α-Al₂O₃ (R3̄c, #167), Zn dopant on an Al site next to a Zn dopant on an Al site (Zn_Al–Zn_Al), charge 0, spin 1, about Ci symmetry, nucleus: O with 3 Al at 1.83 to 1.97 Å and 1 Zn at 2.10 Å, 2.61 Å from the atom with the most spin, mean of 2 alike
functional: HSE06 hybrid DFT
remark: HSE06, which gave the structure, may spread the hole too far
smallest-magnitude principal value of the ¹⁷O hyperfine tensor: 1.64 MHz
intermediate-magnitude principal value of the ¹⁷O hyperfine tensor: 1.79 MHz
principal component of A(¹⁷O) with the largest absolute value: -7.63 MHz
core contribution to the ¹⁷O Fermi contact term: 2.39 MHz

cubic Y₂O₃ (Ia3̄, #206), Ge dopant on an Y site next to H in an interstitial position (Ge_Y–Hᵢ), charge -1, spin 1/2, on the Y site with 6 O at a mean 2.28 Å, about C1 symmetry, nucleus: O with 1 Ge at 1.92 Å and 3 Y at 2.23 to 2.39 Å, 1.92 Å from the atom with the most spin
functional: HSE06 hybrid DFT
remark: this charge is never the stable one
smallest-magnitude principal value of the ¹⁷O hyperfine tensor: 4.33 MHz
intermediate-magnitude principal value of the ¹⁷O hyperfine tensor: 5.14 MHz
principal component of A(¹⁷O) with the largest absolute value: -18.8 MHz
core contribution to the ¹⁷O Fermi contact term: 5.84 MHz

hexagonal La2O3 (P-3m1), Sn on La's site, charge 0, spin 1/2, about C3v symmetry, nucleus: O with 5 La at 2.42 to 2.83 Å, 3.21 Å from the atom with the most spin, mean of 3 alike
functional: HSE06 hybrid DFT
remark: this charge is never the stable one
smallest-magnitude principal value of the ¹⁷O hyperfine tensor: -8.61 MHz
intermediate-magnitude principal value of the ¹⁷O hyperfine tensor: -8.74 MHz
principal component of A(¹⁷O) with the largest absolute value: -20.7 MHz
core contribution to the ¹⁷O Fermi contact term: 3.25 MHz

monoclinic HfO₂ (P2₁/c, #14), Sc dopant on a Hf site next to a W dopant on a Hf site (Sc_Hf–W_Hf), charge +2, spin 1/2, about C1 symmetry, nucleus: O with 3 Hf at 2.03 to 2.16 Å, 2.75 Å from the atom with the most spin
functional: HSE06 hybrid DFT
smallest-magnitude principal value of the ¹⁷O hyperfine tensor: 0.57 MHz
intermediate-magnitude principal value of the ¹⁷O hyperfine tensor: 0.99 MHz
principal component of A(¹⁷O) with the largest absolute value: -29.3 MHz
core contribution to the ¹⁷O Fermi contact term: 8.43 MHz